Q: What does DFT (r2SCAN) give for AgSbSO₂F₆ (P2₁/c)?
A: The max. polar LO freq. is 1331 cm-1.

Task: estimate the DFT (r2SCAN) result for Pb₂ZrTiO₆ (Cm) (remark: has imaginary modes).
Answer: largest imaginary phonon frequency -31 cm-1, maximum phonon wavenumber 813 cm-1 and highest zone-center longitudinal optical phonon frequency 722 cm-1